Computed values

Crystal & Case & Method & Remark & O-H bond distance, charge state +2 [Å] & Harmonic O-H bond-stretching frequency, q = +2 [1/cm] & Harmonic O–deuterium stretch wavenumber, q = +2 [1/cm] & Anharmonic fundamental O–²H stretch wavenumber, charge state +2 [1/cm] \\
\hline
tin on the gallium site with added hydrogen near the interface of a-SiO2 on a-InGaZnO4 & 2.6 Å into the amorphous InGaZnO4 from interface 1 & r2SCAN & one site in one model; this method missed its lab check & 1.015 & 2761 & 2010 & 1723 \\